an optimally tuned hybrid (PBE-based, with a spin-orbit correction) predicts that AgReO₄ in I4₁/a has a computed Eg^dir − Eg (optimally tuned hybrid) of 0.16 eV.
G0W0 from r2SCAN gives pseudobrookite-type MgTi₂O₅ a computed lowest direct energy gap at the G0W0 level including spin–orbit interaction of 4.99 eV and a computed Eg,dir − Eg (G0W0+SOC) of 0.05 eV.
r²SCAN gives the (131) surface of TaMnSi in P-62m a surface energy γ of 2.31 J m⁻².
r²SCAN gives Fe₁₃Sn₃ in Pm3̄m a shear elastic modulus of 47 GPa and an elastic modulus of 128 GPa.
r2SCAN+rVV10 predicts that LiAsSe2 in Cc has a mass density of 4.53 g/cc, a formation energy with respect to competing phases of -24 meV per atom and a cohesive energy (E_coh) of 3.16 eV/atom.
r²SCAN gives Bi₂FeO₆ in P4₂/mnm a maximum local magnetic moment of 3.72 Bohr magnetons, a saturation magnetic polarisation Js of 0.00 T, an absolute spin polarisation at the Fermi level of 0.00 % and an energy gain of the FM state over the most stable alternative spin configuration of -9 meV per magnetic atom.
r²SCAN gives O in an interstitial position in Sr₂Pt₇Ga₁₂ in P6̄ an O–host binding energy for a single guest atom of 2.21 eV, a relaxation volume Ω_rel of an interstitial oxygen atom of 11.9 Å^3 and a M_tot(host cell + one O atom) − M_tot(host cell) of 0.00 Bohr magnetons.
r²SCAN predicts that TaNbB in Cmcm has a net spin moment of 0.00 μB per atom.
r2SCAN+rVV10 gives BiSbTe₃ in R3m a mass density of 6.87 g/cc, a formation energy with respect to competing phases of 6 meV per atom and a cohesive energy (E_coh) of 2.74 eV/atom.
HSE gives pyrochlore Pr₂Sn₂O₇ (remark: without spin-orbit coupling) a smallest HSE06 direct gap between the first and second conduction bands near the band edge (up to 5 eV) of 1.69 eV.
r²SCAN predicts that Ta₆Nb₃Ru in P2₁/m has a mean atomic volume of 17.5 Å³/atom.
r²SCAN gives Ti2Pd9Pb in P4/mmm an enthalpy of formation of -0.55 eV/atom.
Measurements on URuGa (P-62m) find a band gap of 0 eV (ZrNiAl type, a metal, no gap). GGA-PBEsol predicts that URuGa in P-62m has a computed energy band gap of 0.00 eV.
r²SCAN predicts that the (110) surface of Mn3Si in Fm-3m has a surface energy γ of 1.78 J m⁻².
Measurements on MnTi2O4 (spinel, Fd-3m) find a density of 4.48 g/cm³ (X-ray density). r2SCAN+U predicts that MnTi₂O₄ in I4₁/a has a mass density of 4.38 g/cc and a formation energy with respect to competing phases of -2 meV per atom.
Experimentally, EuB2O4 (Pbcn) has a density of 4.61 g/cm³. HSE gives alpha-EuB₂O₄ a computed lowest direct bandgap of 2.47 eV, a mass density of 4.50 g/cc and a formation energy with respect to competing phases of -8 meV per atom.
r²SCAN gives Ta4Nb5 in I4/mmm a net spin moment of 0.00 μB per atom.
r2SCAN+rVV10 predicts that the (101̄7) surface plane of TlHoTe₂ in R3̄m has a surface energy γ of 0.44 J m⁻².
r2SCAN+U gives CuCrO₄ in Cmcm a mean atomic volume of 11.8 Å³/atom.
r2SCAN+rVV10 predicts that NaTaO3 in Cmcm has a net spin moment of 0.00 μB per atom.
HSE06 with spin-orbit coupling where it matters, averaged at 300 K, over all directions predicts that BeGeAsP in Cc has a HSE06 mean hole effective mass mh* of 0.33 mₑ.
r2SCAN+U predicts that the (001) surface of Na4CoO3 in Cc (remark: with the H2O and NH3 split) has a ΔΔE_ads(H₂O − NH₃) at a metal/metalloid ion site of -1.03 eV.
In the lab, In (I4/mmm) shows a work function of 4.2 eV (clean surface in vacuum). r2SCAN+rVV10 predicts that the (110) surface plane of In in Fm3̄m has a WF of 4.00 eV.
r2SCAN+rVV10 predicts that PtSbI in P4₂/mmc has a bulk elastic modulus of 40 GPa.